Calculated properties

Formula  Space group  Case  Functional  Remark  Result
orthorhombic BaVN₃  Cmcm  pressurized to 4 GPa  r2SCAN+SOC  -  density of states within about 0.2 eV of the Fermi energy 0.149 states/eV per atom
C2INO  P-1  at 8 GPa  LDA  doubtful: it relaxed to a cell whose proportions differ from the given one's by over 8%  average volume per atom 13.6 Å³ per atom